DFT results

With r2SCAN+rVV10, we obtain for intermetallic Ta₂Co (No. 140) a field gradient Vzz at Ta of 12.28 10²¹ V/m², an asymmetry η of the gradient at Ta of 0.35, a frequency of ¹⁸¹Ta's highest NQR line of 199.12 MHz and a quadrupole coupling of ¹⁸¹Ta of 941.09 MHz.
With r2SCAN+rVV10, we obtain for intermetallic TaNiPt₂ (No. 139) (element: Ta) a field gradient Vzz at Ta of -7.86 10²¹ V/m², an asymmetry η of the gradient at Ta of 0.00, a quadrupole coupling of ¹⁸¹Ta of 602.78 MHz and a frequency of ¹⁸¹Ta's highest NQR line of 129.17 MHz.
With r2SCAN+rVV10, we obtain for the cobalt tantalum telluride CoTaTe₂ (No. 14) a field gradient Vzz at Ta of 23.62 10²¹ V/m², an asymmetry η of the gradient at Ta of 0.60, a frequency of ¹⁸¹Ta's highest NQR line of 373.3 MHz and a quadrupole coupling of ¹⁸¹Ta of 1810.5 MHz.
Calculations on Ta3Ge (I-4) with r2SCAN+rVV10 yield a field gradient Vzz at Ta of -22.89 10²¹ V/m², an asymmetry η of the gradient at Ta of 0.72, a frequency of ¹⁸¹Ta's highest NQR line of 355.39 MHz and a quadrupole coupling of ¹⁸¹Ta of 1754.87 MHz.